Calculated properties

We ran the Bethe-Salpeter equation (on r2SCAN's bands) on Rb2AgTaS4 in #70 and found that its Eb^BSE (lowest singlet exciton) is 1.092 eV, its energy of the first non-dark singlet exciton relative to the lowest singlet is 0.000 meV and its singlet–triplet exchange splitting of the lowest exciton is 240.6 meV.
When Cu2MgZrO4 in #12 is calculated with the Bethe-Salpeter equation (on r2SCAN's bands), the Eb^BSE (lowest singlet exciton) is 0.271 eV and the energy of the first bright exciton relative to the lowest singlet exciton is 0.000 meV.
When Tl3TaS4 in #217 is calculated with the Bethe-Salpeter equation (on r2SCAN's bands), the Eb^BSE (lowest singlet exciton) is 0.190 eV and the singlet–triplet exchange splitting of the lowest exciton is 112.1 meV.
When BaBeF4 in #62 (gap: G0W0) is calculated with the Bethe-Salpeter equation (on r2SCAN's bands), the Eb^BSE (lowest singlet exciton) is 1.600 eV, the energy of the first bright exciton relative to the lowest singlet exciton is 48 meV, the energy of the first non-dark singlet exciton relative to the lowest singlet is 48 meV, the total oscillator strength of the lowest bright exciton is 0.16 per nm³, the first bright exciton's oscillator strength in its most strongly absorbed polarisation is 0.5 per nm³ and the singlet–triplet exchange splitting of the lowest exciton is 153.2 meV.
When Na2ZrF6 in #162 is calculated with the Bethe-Salpeter equation (on r2SCAN's bands), the Eb^BSE (lowest singlet exciton) is 3.874 eV, the energy of the first bright exciton relative to the lowest singlet exciton is 530 meV, the total oscillator strength of the lowest bright exciton is 0.20 per nm³, the first bright exciton's oscillator strength in its most strongly absorbed polarisation is 0.3 per nm³ and the singlet–triplet exchange splitting of the lowest exciton is 303.4 meV.
We ran the Bethe-Salpeter equation (on r2SCAN's bands) on cristobalite-like BPO4 (gap: G0W0) and found that its Eb^BSE (lowest singlet exciton) is 1.386 eV, its energy of the first bright exciton relative to the lowest singlet exciton is 676 meV and its singlet–triplet exchange splitting of the lowest exciton is 457.4 meV.
When Ba2SrTeO6 in #148 is calculated with the Bethe-Salpeter equation (on r2SCAN's bands), the Eb^BSE (lowest singlet exciton) is 0.997 eV, the energy of the first bright exciton relative to the lowest singlet exciton is 734 meV, the total oscillator strength of the lowest bright exciton is 0.97 per nm³, the first bright exciton's oscillator strength in its most strongly absorbed polarisation is 2.9 per nm³ and the singlet–triplet exchange splitting of the lowest exciton is 257.9 meV.
We ran the Bethe-Salpeter equation (on r2SCAN's bands) on M-type LuTaO4 in #15 and found that its Eb^BSE (lowest singlet exciton) is 0.987 eV, its energy of the first bright exciton relative to the lowest singlet exciton is 468 meV, its energy of the first non-dark singlet exciton relative to the lowest singlet is 0.000 meV, its total oscillator strength of the lowest bright exciton is 0.86 per nm³, its first bright exciton's oscillator strength in its most strongly absorbed polarisation is 2.6 per nm³ and its singlet–triplet exchange splitting of the lowest exciton is 115.6 meV.
We ran the Bethe-Salpeter equation (on r2SCAN's bands) on Cs2ZnBrCl3 in #62 and found that its Eb^BSE (lowest singlet exciton) is 1.067 eV, its energy of the first bright exciton relative to the lowest singlet exciton is 0.000 meV, its energy of the first non-dark singlet exciton relative to the lowest singlet is 0.000 meV, its total oscillator strength of the lowest bright exciton is 1.00 per nm³, its first bright exciton's oscillator strength in its most strongly absorbed polarisation is 3.0 per nm³ and its singlet–triplet exchange splitting of the lowest exciton is 387.5 meV.
When Rb3YCl6 in #14 is calculated with the Bethe-Salpeter equation (on r2SCAN's bands), the Eb^BSE (lowest singlet exciton) is 2.286 eV, the energy of the first bright exciton relative to the lowest singlet exciton is 358 meV, the energy of the first non-dark singlet exciton relative to the lowest singlet is 227 meV and the singlet–triplet exchange splitting of the lowest exciton is 171.4 meV.
When Pb2BrCl3 in #31 is calculated with the Bethe-Salpeter equation (on r2SCAN's bands), the Eb^BSE (lowest singlet exciton) is 0.394 eV, the energy of the first bright exciton relative to the lowest singlet exciton is 0.000 meV, the total oscillator strength of the lowest bright exciton is 4.48 per nm³, the first bright exciton's oscillator strength in its most strongly absorbed polarisation is 13.4 per nm³ and the singlet–triplet exchange splitting of the lowest exciton is 193.2 meV.
We ran the Bethe-Salpeter equation (on r2SCAN's bands) on Cs2LiAl3F12 in #212 and found that its Eb^BSE (lowest singlet exciton) is 1.224 eV, its total oscillator strength of the lowest bright exciton is 0.31 per nm³ and its first bright exciton's oscillator strength in its most strongly absorbed polarisation is 0.3 per nm³.
When CdMoTeO6 in #113 (gap: HSE06) is calculated with the Bethe-Salpeter equation (on r2SCAN's bands), the Eb^BSE (lowest singlet exciton) is 0.820 eV, the energy of the first bright exciton relative to the lowest singlet exciton is 0.000 meV, the total oscillator strength of the lowest bright exciton is 1.41 per nm³, the first bright exciton's oscillator strength in its most strongly absorbed polarisation is 2.1 per nm³ and the singlet–triplet exchange splitting of the lowest exciton is 710.5 meV.
When α-MgSO4 is calculated with the Bethe-Salpeter equation (on r2SCAN's bands), the Eb^BSE (lowest singlet exciton) is 1.149 eV, the energy of the first bright exciton relative to the lowest singlet exciton is 1116 meV, the energy of the first non-dark singlet exciton relative to the lowest singlet is 654 meV and the singlet–triplet exchange splitting of the lowest exciton is 473.1 meV.
When LiBePO4 in #82 is calculated with the Bethe-Salpeter equation (on r2SCAN's bands), the Eb^BSE (lowest singlet exciton) is 1.537 eV, the energy of the first bright exciton relative to the lowest singlet exciton is 0.000 meV, the energy of the first non-dark singlet exciton relative to the lowest singlet is 0.000 meV, the total oscillator strength of the lowest bright exciton is 0.66 per nm³, the first bright exciton's oscillator strength in its most strongly absorbed polarisation is 1.0 per nm³ and the singlet–triplet exchange splitting of the lowest exciton is 354.0 meV.
We ran the Bethe-Salpeter equation (on r2SCAN's bands) on Cs5S2Cl in #19 (gap: HSE06) and found that its Eb^BSE (lowest singlet exciton) is 0.489 eV.
We ran the Bethe-Salpeter equation (on r2SCAN's bands) on LiSi2BO6 in #1 and found that its Eb^BSE (lowest singlet exciton) is 0.852 eV and its singlet–triplet exchange splitting of the lowest exciton is 77.2 meV.
When CsLuO2 in #194 is calculated with the Bethe-Salpeter equation (on r2SCAN's bands), the Eb^BSE (lowest singlet exciton) is 0.366 eV, the energy of the first bright exciton relative to the lowest singlet exciton is 8 meV, the energy of the first non-dark singlet exciton relative to the lowest singlet is 8 meV, the total oscillator strength of the lowest bright exciton is 0.53 per nm³ and the first bright exciton's oscillator strength in its most strongly absorbed polarisation is 1.6 per nm³.
When LiMg4GaO6 in #12 is calculated with the Bethe-Salpeter equation (on r2SCAN's bands), the Eb^BSE (lowest singlet exciton) is 0.508 eV.
When BaPb2TeO6 in #148 is calculated with the Bethe-Salpeter equation (on r2SCAN's bands), the Eb^BSE (lowest singlet exciton) is 0.366 eV.
We ran the Bethe-Salpeter equation (on r2SCAN's bands) on PbS2O7 in #2 (gap: HSE06) and found that its Eb^BSE (lowest singlet exciton) is 1.007 eV, its energy of the first bright exciton relative to the lowest singlet exciton is 0.000 meV, its total oscillator strength of the lowest bright exciton is 0.16 per nm³, its first bright exciton's oscillator strength in its most strongly absorbed polarisation is 0.5 per nm³ and its singlet–triplet exchange splitting of the lowest exciton is 200.9 meV.
We ran the Bethe-Salpeter equation (on r2SCAN's bands) on RbB2F7 in #5 and found that its Eb^BSE (lowest singlet exciton) is 2.217 eV, its energy of the first bright exciton relative to the lowest singlet exciton is 209 meV, its total oscillator strength of the lowest bright exciton is 0.13 per nm³, its first bright exciton's oscillator strength in its most strongly absorbed polarisation is 0.4 per nm³ and its singlet–triplet exchange splitting of the lowest exciton is 141.0 meV.
When V2MoO8 in #1 (gap: HSE06) is calculated with the Bethe-Salpeter equation (on r2SCAN's bands), the Eb^BSE (lowest singlet exciton) is 1.270 eV, the energy of the first bright exciton relative to the lowest singlet exciton is 338 meV, the total oscillator strength of the lowest bright exciton is 0.53 per nm³, the first bright exciton's oscillator strength in its most strongly absorbed polarisation is 1.6 per nm³ and the singlet–triplet exchange splitting of the lowest exciton is 189.8 meV.
We ran the Bethe-Salpeter equation (on r2SCAN's bands) on BeCN2 in #122 and found that its Eb^BSE (lowest singlet exciton) is 1.254 eV, its energy of the first bright exciton relative to the lowest singlet exciton is 322 meV, its total oscillator strength of the lowest bright exciton is 0.70 per nm³, its first bright exciton's oscillator strength in its most strongly absorbed polarisation is 2.1 per nm³ and its singlet–triplet exchange splitting of the lowest exciton is 679.7 meV.